* ordered V3Mo0.5W1.5 (#38): PET-MAD-S 1.6 (machine-learned potential) shear modulus (Hill average) 55.92 GPa, Young's modulus (Hill average) 152.3 GPa, Poisson's ratio (Hill average) 0.362, longitudinal speed of sound in a polycrystal 4.856 km/s, transverse speed of sound in a polycrystal 2.257 km/s, elastic Debye temperature 310.9 K
* BaCuAgSnS3Se (P1): PET-MAD-S 1.6 (machine-learned potential) shear modulus (Hill average) 16.80 GPa, Young's modulus (Hill average) 43.65 GPa, highest zone-centre vibration of the computed cell 349.8 cm⁻¹, Poisson's ratio (Hill average) 0.299, longitudinal speed of sound in a polycrystal 3.450 km/s, transverse speed of sound in a polycrystal 1.848 km/s